DFT results

Formula & Space group & System & Functional & Remark & Result \\
\hline
neodymium gallium borate & #155 & Si dopant on a Ga site & DD-RSH-CAM & 4f levels left out & charge-state transition level (−/+) referenced to the VBM 6.93 eV; charge-state transition level (−/+) under the CBM 1.60 eV \\
lithium azide & #12 & C dopant on a N site, site 2d at 0 0.5 0.5 & r²SCAN with HSE06 band edges & further charges may be stable & charge-state transition level (−/0) referenced to the VBM 2.34 eV; charge-state transition level (−/0) under the CBM 2.68 eV \\